{"compound": "cubic diamond (C)", "system": "divacancy, charge -1, spin 1/2, about Cs symmetry, nucleus: C with 4 C at 1.53 to 1.55 Å, 3.88 Å from the atom with the most spin, mean of 2 alike", "method": "hybrid DFT (HSE06)", "remark": "may be spin-contaminated", "principal ¹³C hyperfine value (smallest in size) [MHz]": -25.0, "principal ¹³C hyperfine value (middle in size) [MHz]": -25.4, "principal ¹³C hyperfine value (largest in size) [MHz]": -37.5, "core-polarization part of the isotropic ¹³C hyperfine coupling [MHz]": 4.14}
{"compound": "4H-SiC", "space_group": "P63mc", "system": "Ti on Si's site next to interstitial H, 4H polytype, charge 0, spin 1/2, on the quasi-cubic site of Si, about Cs symmetry, nucleus: C with 3 Si at 1.84 Å and 1 Ti at 2.09 Å, 2.09 Å from the atom with the most spin", "method": "hybrid DFT (HSE06)", "remark": "this charge is never the stable one", "principal ¹³C hyperfine value (smallest in size) [MHz]": -4.67, "principal ¹³C hyperfine value (middle in size) [MHz]": -10.8, "principal ¹³C hyperfine value (largest in size) [MHz]": -13.2, "core-polarization part of the isotropic ¹³C hyperfine coupling [MHz]": -1.11}